Computed values

formula, space group, case, theory, remark, result
monoclinic Cd4HgS5, Cm, -, MACE-MPA-0+D3(BJ) (machine-learned potential), without LO-TO splitting, top optical phonon 284 cm⁻¹
trigonal MoSSe, P3m1, ε_biax = +1.5% in the (0001) plane, PET-OMAD-S+D3(BJ) (machine-learned potential), -, "energy relative to the unstrained cell 6.341 meV/atom; mean in-plane stress, positive in tension 3.784 GPa"